compound & symmetry & method & remark & net spin moment [μB/atom] \\
\hline
Ba4W3O12 & R-3m, No. 166 & r2SCAN & - & 0.00 \\
ZnCr2O4 & Fd-3m, No. 227 & r2SCAN & - & 0.00 \\
alpha-Li2IrO3 & C2/m & r2SCAN & - & 0.00 \\
CaMnO3 & R-3c, No. 167 & r2SCAN+U & - & 0.00 \\
SrAlSnN3 & Pmc2_1, No. 26 & HSE06 & - & 0.00 \\
Na3PtO4 & I4/m & r2SCAN & - & 0.00 \\
Hf2WC3 & Immm, No. 71 & r2SCAN & - & 0.00 \\
YAgS2 & Pnma & r2SCAN & - & 0.00 \\
MgGa2SnN4 & I-42m, No. 121 & HSE06 & - & 0.00 \\
ordered In0.75Ga0.25N & I-42m, No. 121 & r2SCAN+rVV10 & - & 0.00 \\
Ba3AgIO7 & Cmcm, No. 63 & r2SCAN & - & 0.00 \\
FePt4Ga3 & R3, No. 146 & r2SCAN & - & 0.00 \\
Cu16TcB15S32 & P-4, No. 81 & r2SCANh & - & 0.00 \\
BaCu2Se2 & I4/mmm, No. 139 & r2SCAN & - & 0.00 \\
RuAl2 & I4/mmm, No. 139 & r2SCAN & - & 0.00 \\
SnSbF5 & Cc, No. 9 & r2SCAN & - & 0.00 \\
Si24O48(O2) & P4/mmm, No. 123 & r2SCAN & the magnetic order is undecided & 0.01 \\
RhIrB2 & C2/m, No. 12 & r2SCAN & - & 0.00 \\
Zr3N4 & R-3m & PBEsol & - & 0.00 \\
NiPtBi2 & P-3m1 & r2SCAN+rVV10 & - & 0.00 \\
ZnGa2GeN4 & P-42m & r2SCAN & - & 0.00 \\
CoNi2 & P-3m1, No. 164 & r2SCAN & - & 1.10 \\
ZnBe3Te4 & P-43m, No. 215 & r2SCAN & - & 0.00 \\
Ba2SrLa5Ga12 & Pmm2, No. 25 & r2SCAN+rVV10 & - & 0.00 \\
CsLiAl4Sb2Te4 & P1, No. 1 & optB86b-vdW & - & 0.00 \\
LaZr35 & P6/mmm & r2SCAN & - & 0.00 \\
Si39C41 & Pm, No. 6 & HSE06 & - & 0.00 \\
CdSiP2 & I-42d, No. 122 & HSE06 & - & 0.00 \\
Sr6Mn2TiGe3O18 & P-3m1 & r2SCAN & - & 0.00 \\
NiO2 & Pnnm, No. 58 & r2SCAN & - & 0.00 \\
Si9O2N6 & P2_1, No. 4 & r2SCAN & - & 0.00 \\
RhIrPt & P4/nmm, No. 129 & r2SCAN & - & 0.00 \\